At the r2SCAN meta-GGA level, radium gold oxide (RaAu2O4) (space group I4_1/a) shows a shortest Au–O distance of 2.01 Å and a shortest Ra–O distance of 2.83 Å.

At the r2SCAN meta-GGA level, SrCa2Sn9 (space group P4/mmm) shows a shortest Ca–Sn distance of 3.34 Å, a closest Sn–Sn contact distance of 3.34 Å and a shortest Sr–Sn distance of 3.38 Å.

According to r2SCAN meta-GGA, silver zinc manganese sulfide (AgZn2MnS4) (space group I-42m) has a shortest Zn–S distance of 2.33 Å, a shortest Mn–S distance of 2.34 Å and a shortest Ag–S distance of 2.50 Å.

According to r2SCAN meta-GGA, rubidium strontium zinc oxide (Rb2SrZn2O4) (space group C2/m) has a shortest Zn–O distance of 1.90 Å, a shortest Sr–O distance of 2.48 Å and a shortest Rb–O distance of 3.02 Å.